Computed values

[AM05] Fe₂Al₃Si [Fd3̄m, cubic], Ni atom occupying a Si lattice site (Ni_Si), substitution level 1/4: density of states within about 0.4 eV of the Fermi level = 0.685 states/eV per atom